Computed values

monoclinic HfO2 [P21/c], Ba on Hf's site next to F on O's site, on the O site with 3 Hf neighbours at a mean 2.08 Å, net spin 1 μB at charge -2 and 0 μB at charge -3 / HSE06 hybrid DFT (remark: it has rearranged away from the named sites; one charge is never the lowest (negative U); such barriers missed their lab check, and real ones can be far lower) / classical barrier for electron capture at charge state -2 (configuration-coordinate diagram) 0.13 eV / non-radiative electron-capture barrier by Marcus theory, starting from charge state -2 0.13 eV